Simulation summary

Formula; Space group; Theory; Bulk elastic modulus [GPa]
Mn2FeAl3; P4/mmm, tetragonal; r²SCAN; 120
RhCuAl2; Cmme; r²SCAN; 174
SrSeO3; Pnma; r2SCAN+rVV10; 61
Ti6V4Fe3Ir3Bi2; I-4m2; r²SCAN; 125
RbNa2PO4; I-42m; r²SCAN; 52
ErY2CuO6; P1; r²SCAN; 155
Sr2La5O3N4; I4/mmm; r2SCAN+rVV10; 123
AgSbSe2; R-3m; r2SCAN+rVV10; 69
Hf6Pd4Pt3Ge4As3; R3, rhombohedral; r²SCAN; 132
Sr5Cr2O7; Immm, orthorhombic; r²SCAN; 105
Pd2Cd3; P4132; r2SCAN+rVV10; 116
Pd2Tl2In; P-3m1, trigonal; r²SCAN; 78